First-principles data

compound  symmetry  system  method  result
lanthanum aluminum silicide (La2AlSi)  #38  -  HSE06  density of states within about 0.2 eV of the Fermi level 0.730 states/eV per atom; mean Fermi velocity 3.176 10⁵ m/s
MnSbTe  #156  nanosheet, layer number N = 1  rVV10  energy of formation 0.17 eV/atom